crystal	space group	theory	density of states within about 0.4 eV of the Fermi energy [states/eV per atom]
monoclinic Ni3Bi2Se2	C2/m, no. 12	PBEsol	0.396